formula, space group, case, method, remark, result
the reaction C2H4* → CH2CH* + H* on Rh(111) precovered with 4.0 C per nm², -, 1.01 nm² cell, harmonic transition-state theory on RPBE//rev-vdW-DF2, any barrier to entering the layer is left out, "log₁₀ of the reaction probability per gas-surface collision at 300 °C, without blocking by the layer -6.9"
HfZrO4, Cmmm, "P on O's site, on the 4g site with 1 Hf + 2 Zr neighbours at a mean 2.10 Å", DD-RSH-CAM, a further charge may be stable; this method missed its lab check, highest stable charge state 5 e; lower limit of the stable charge states -1 e
amorphous oxide with a metal composition of In:Ga:Zn = 4:1:1, -, "In atom (bonded to 6 O; 3.47 Å from the defect) at interstitial H (charge -1; as a hydroxyl; nearest metals Ga at 2.4 Å, In at 2.6 Å, In at 2.7 Å, In at 2.8 Å and In at 3.2 Å)", r2SCAN meta-GGA, "such values missed their lab check, which had only other elements; a learned potential made the glass; metals trap two of the electrons, and in HSE06 such forms are almost never as stable as charge +1; includes a lasting rearrangement of the glass", quadrupole coupling constant C_Q of ¹¹⁵In 199 MHz; asymmetry parameter η of the electric field gradient tensor 0.77
LaScO3 in its perovskite form, -, "epitaxial (111) film, -2% in-plane biaxial strain, P21/c symmetry", DFT (PBEsol), not checked against measurements, "strain energy E_strain relative to the zero-stress cell 39.7 meV per formula unit; avg. in-plane stress (tensile +, compressive −) -5.6 GPa"
low-density a-InGaZnO4 model with ρ = 5.53 g·cm⁻³, -, "O atom (bonded to 1 In and 2 Ga; 3.79 Å from the defect) at interstitial H (charge +1; as a hydroxyl; nearest metals Ga at 2.4 Å, Ga at 2.6 Å, Zn at 2.6 Å, Zn at 2.9 Å and Ga at 3.0 Å)", r2SCAN meta-GGA, "not checked against measurements; a learned potential made the glass; without the cell's charged background, about 0.2 eV higher per unit of positive charge; with the core hole its sign may differ", initial-state oxygen 1s core-electron binding energy minus its mean value in the film without defects 0.40 eV; initial-state O 1s core-level binding energy shift relative to the same atom in the defect-free structure 0.14 eV
one added water molecule (whole or as two hydroxyls) in amorphous In-Ga-Zn oxide (In:Ga:Zn = 1:1:2), -, -, HSE06 hybrid DFT, "a learned potential made the glass; not checked against measurements, and a related check on crystals missed", standard deviation over sites beside voids of the energy as two hydroxyls less that as the whole molecule 0.32 eV
amorphous In-Ga-Zn oxide (In:Ga:Zn = 1:3:6), -, "Zn atom (bonded to 5 O at 1.98 to 2.35 Å), defect-free, quenched sample 3", r2SCAN meta-GGA, such values missed their lab check; a learned potential made the glass, ⁶⁷Zn quadrupole coupling constant (C_Q) 29.3 MHz; asymmetry parameter η of the electric field gradient tensor 0.60
"AlCl3 adsorbed on hydroxylated α-Al2O3(0001), with 15.3 bridging OH per nm²", -, "coverage 0.73 per nm², intact", HSE06-D3//r2SCAN+rVV10, "not checked against measurements; counts from the monomer, though the vapour can be largely dimers", "adsorption energy, negative when adsorption is favourable -2.73 eV"
β-carborundum, -, silver at the silicon position, HSE06 hybrid DFT, less sure for a partly filled d or f shell, (0/+) donor level above the valence band 0.39 eV; (0/+) donor level below the conduction band 1.84 eV; (−/0) acceptor level above the valence band 1.58 eV; (−/0) acceptor level below the conduction band 0.64 eV
"Si(100)-(2×1) with two H per dimer, one on each dimer atom", -, "reaction Ru(cymene)(chd) → Ru(cymene)* + chd (Ru(cymene)(chd) = (1,3-cyclohexadiene)(p-cymene)ruthenium), 10 Pa gas pressure, 1.18 nm² cell", transition-state theory on rev-vdW-DF2//r2SCAN+rVV10, this method missed its lab check on sticking probabilities; a lower path may exist; crowded by its periodic images; the adsorbed product is no minimum, "common logarithm of the net per-site reaction rate in s⁻¹ at 150 °C, competition from other reactions ignored -10.3; common logarithm of the net per-site reaction rate in s⁻¹ at 250 °C, competition from other reactions ignored -8.6; common logarithm of the net per-site reaction rate in s⁻¹ at 350 °C, competition from other reactions ignored -7.4; common logarithm of the net per-site reaction rate in s⁻¹ at 450 °C, competition from other reactions ignored -6.5"
an isolated pair of neutral Ge and Rb atoms, -, "lowest electronic state found, positive if the Rb end is positive", scalar-relativistic r2SCAN, -, dipole moment at a separation of 1.3 Å 5.71 D; dipole moment at a separation of 1.4 Å 5.95 D; dipole moment at a separation of 1.5 Å 6.15 D; dipole moment at a separation of 1.6 Å 6.32 D; dipole moment at a separation of 1.8 Å 6.59 D; dipole moment at a separation of 2 Å 6.85 D
"cleavage of oxygen from surface-bound CO2, with CO and O both staying adsorbed, on TaSi2(10-12) terminated by silicon", -, -, harmonic transition-state theory on RPBE//rev-vdW-DF2, -, log10 of the fraction of gas-phase collisions with the surface that lead to reaction at 300 °C -7.1
reaction Pd(OH)(g) + e⁻ → Pd⁻(g) + OH(g), -, -, PBE0-D3(BJ)//ωB97X-D3(BJ), not checked against measurements, thermodynamic energy threshold E_thr at 0 K 1.73 eV
the gas-phase ion-pair formation e⁻ + GeO2 → GeO⁺ + O⁻ + e⁻, -, -, PBE0-D3(BJ)//ωB97X-D3(BJ), not checked against measurements, thermodynamic energy threshold E_thr at 0 K 12.25 eV
bare β-Ga2O3 (010) surface, -, "C atom (in C5HF6O2; bonded to H and 2 C, and to Ga of the surface) of reacted hexafluoroacetylacetone (enol) (split into C5HF6O2 (on Ga and O) and H (on O)), surface coverage 0.73 nm⁻²", HSE06 ΔSCF on r2SCAN+rVV10 geometries, "not checked against measurements; the surface is metastable, as it has a lower form; other products may be lower", ΔEB(C 1s) relative to C bound to H and 2 C in gaseous H(hfac) -1.33 eV
wurtzite gallium mononitride, P63mc, "gallium-site vacancy, net spin moment: 2 μB for charge -1, 1 μB for charge -2", HISS + one-dimensional multiphonon theory with HSE06 coupling, "from an extrapolated curve; other routes probably dominate; such values missed their lab check badly, and real capture can be far faster", "direct multiphonon hole capture cross-section at room temperature, charge state -2 2.3e-21 cm²"
splitting of SiF3CH3* into CH3* and SiF3* on the Mo3Si(110) surface with silicon as the outermost layer, -, -, optB88-vdW//rev-vdW-DF2, the same calculation in rev-vdW-DF2 missed its lab check; DFT didn't follow the whole path, activation barrier relative to the adsorbed reactant 1.10 eV; ETS − E(gas-phase reactant) 0.69 eV
aqueous complex formation ([Ni(H2O)6]^2+ + C6H5O^- = [Ni(C6H5O)(H2O)5]^+ + H2O), -, "ligand, in any protonation state: phenolate", LC-ωPBE-D3(BJ)/SMD//B3LYP-D4 with no outer waters, the same calculation in ωB97M-V/SMD missed its lab check; the method's mean absolute error on like measurements is 8.8 log units, log10 of the complex formation constant at 25 °C 8.4
cobalt disilicide, Fm-3m, "randomly located cobalt vacancy defects (V_Co), 36% of Co sites, equivalent to 12.1 per 100 total lattice sites", r2SCAN on PBEsol geometries, -, approximate Co share of the projected DOS at the Fermi level 61 %; approximate Si share of the projected DOS at the Fermi level 39 %
clean ruthenium (0001) surface, -, "reaction Hf(NMe2)4 → Hf(NMe2)3* + NMe2* (Hf(NMe2)4 = tetrakis(dimethylamido)hafnium) at a full inhibitor layer of butanal (bound by butanal → C4H7O* + ½ H2; 3.8 per nm²), less one molecule per cell,, surface cell area 1.57 nm²", optB88-vdW//r2SCAN+rVV10, "not checked against measurements; the inhibitors move aside, over an unknown barrier", "final-state energy with products adsorbed, relative to reactants at infinite separation -1.78 eV"
clean molybdenum (110) surface, -, "MoOCl4 adsorbed on a full inhibitor layer of butylphosphonic acid (bound by BuPO3H2 → PC4H10O3* + ½ H2; 5.9 per nm²), surface cell area 1.54 nm²", r2SCAN+rVV10, "the adsorbed precursor is ionized, so this holds only at about one per cell", shortest distance from the molecule's Mo to an inhibitor's H 2.78 Å; height of the precursor Mo atom above the topmost heavy atom of the undisturbed layer 2.9 Å; net Bader charge of the adsorbed molecule -0.73 e
a free-standing (10-10) film of 6 cation layers cut from wurtzite (P63mc) ZnO, -, "2×1 cell, bare", r2SCAN on r2SCAN+rVV10 geometries, not checked against measurements, specific surface energy (mean of both faces) 1.1 J m-2; energy relative to bulk wurtzite (P63mc) 195.3 meV per cation; size of the vacuum-level shift from one face to the other 0.01 eV
dissociative attachment process e + WOBr2 → Br⁻ + WOBr in the gas phase, -, -, ωB97M-V//ωB97X-D3(BJ), not checked against measurements; a ground state's spin is unsure, thermodynamic energy threshold E_thr at 0 K 0.76 eV
gaseous HfBr2⁺, -, "doublet, cation of: hafnium dibromide", ωB97X-D3(BJ), -, zero point energy (ZPE) 0.043 eV